Computed values

r2SCAN+rVV10 gives LiK2RbCl4 in Cmcm a me* of 0.47 m_0.

r2SCAN gives ruthenium-99 Mössbauer spectra of Ru4La3P4 in Immm an average isomer shift relative to Ru metal of -0.32 mm/s.

r2SCAN+U gives TcNiF6 in R-3 a ΔE_hull of 0.0 meV per atom and a density ρ of 4.44 g/cm^3.

r2SCAN predicts that Ru7Np4Ge6 in Im-3m has an average volume per atom of 16.9 Å³ per atom.

r2SCAN predicts that ErKP2S7 in P2_1/c has an average volume per atom of 24.1 Å³ per atom.

r2SCAN predicts that TaNb6Bi in Pm-3 (remark: metallic, and in good metals electrons carry most of the heat) has a Pugh's ratio B/G of 2.12, a longitudinal sound velocity vL of 5.20 km s⁻¹, a transverse elastic wave velocity vt of 2.80 km s⁻¹, a mean acoustic wave velocity of 3.12 km s⁻¹, a T_Debye of 350 K and a minimum lattice contribution to the thermal conductivity of 0.85 W m-1 K-1.

r2SCAN predicts that double perovskite IrSm2NaO6 has a formation energy from the elements of -2.49 eV atom⁻¹.

r2SCAN gives PdMgP in P2_1/m an average Mg Bader charge of 1.67 e, an average Pd Bader charge of -0.51 e and an average P Bader charge of -1.16 e.